formula; space group; functional; net magnetic moment [μB per atom]
Ca4Cr2O7; Cmce; PBE+U; 0.0